Simulation summary

| Compound | Symmetry | Functional | Shortest distance between two atoms other than H [Å] |
|---|---|---|---|
| Ge7 Si1 | C2/m, No. 12 | PBEsol | 2.403 |
| Si | C2/m, No. 12 | PBEsol | 2.318 |
| GeSi3 | C2/m | LDA | 2.336 |
| SnSiGe2 | C2/m | PBE | 2.426 |